First-principles data

harmonic transition-state theory on RPBE//rev-vdW-DF2 predicts that CH2CC* → CH2C* + C* on the Mo/N-terminated β-Mo2N(001) surface has a log10(k_rev/s⁻¹) at 300 °C, per site at unit coverages of -5.1.